First-principles data

formula & case & theory & remark & harm. freq. [cm⁻¹] \\
\hline
SiO$_{2}$(101) (α-cristobalite, 4.9 single silanols/nm²) & band of the bend of OH bonded to B (mixed with the Si-O stretch of O bonded to B and Si; B-O stretch of O bonded to B and Si; the higher in wavenumber of 2 such; one mode per cell) at the reacting site before the step B-O-H* + HfCl4 → B-O-HfCl3* + HCl (earlier: BCl3 binds at O-H and loses Cl as HCl, then H2O replaces the grafted group's Cl with OH, releasing HCl (twice)), cell area 1.6 nm² & rev-vdW-DF2 & such values missed their lab check in r2SCAN+rVV10 & 1071 \\